formula, system, theory, remark, ¹⁷O quadrupolar coupling constant C_Q [MHz]
a-InGaZnO₄ at a low density of 5.24 g/cm³, "O atom (bonded to 3 In and 1 Ga at 1.83 to 2.35 Å), defect-free, quenched sample 7", HSE06 on r2SCAN geometries, such values missed their lab check; a learned potential made the glass, -2.93